Compound	Symmetry	System	Method	Remark	Result
PZT 50/50	R3m	Re_Ti center	HSE	a charge may not be stable	zero-phonon line energy E_ZPL for capture of a hole by the defect with charge +1 1.99 eV; E_rel (h⁺ capture at q = +1) 0.88 eV; average phonon energy ⟨ħω⟩ for hole trapping at a defect of charge +1 79 meV; classical hole capture barrier from the configuration coordinate diagram (initial charge +1) 0.35 eV; emission peak energy for radiative hole capture in charge state +1 1.11 eV; FWHM at room temperature of the luminescence from hole capture by a centre of charge +1 0.65 eV
gallium aluminum nitride GaAl7N8	Cm	Pt_i center, an ordered alloy	DD-RSH-CAM	a lower state may be missing; not converged with the cell's size; this method missed its lab check on levels	zero-phonon transition energy for electron capture by the q = +1 defect 3.73 eV; lattice relaxation energy for electron capture by the +1 charge state 1.24 eV; luminescence band maximum for radiative capture of an electron by the defect with charge +1 2.49 eV; free-to-bound emission linewidth at room temperature (electron capture in charge state +1) 0.70 eV
magnesium cadmium telluride Mg3CdTe4	P-43m	Sn_Te center, an ordered alloy	r2SCAN+rVV10 with HSE06 band edges	-	zero-phonon transition energy for electron capture by the q = +2 defect 1.68 eV; lattice relaxation energy for electron capture by the +2 charge state 0.92 eV; free-to-bound emission linewidth at room temperature (electron capture in charge state +2) 0.52 eV
stibnite antimony sulfide	Pnma	Si_i center	r2SCAN+rVV10 with HSE06 band edges	a lower state may be missing	zero-phonon line energy E_ZPL for capture of a hole by the defect with charge +3 1.02 eV; E_rel (h⁺ capture at q = +3) 0.33 eV; average phonon energy ⟨ħω⟩ for hole trapping at a defect of charge +3 21 meV; lower bound on the Huang–Rhys factor S for hole capture in charge state +3 15.8; classical hole capture barrier from the configuration coordinate diagram (initial charge +3) 0.37 eV; FWHM at room temperature of the luminescence from hole capture by a centre of charge +3 0.31 eV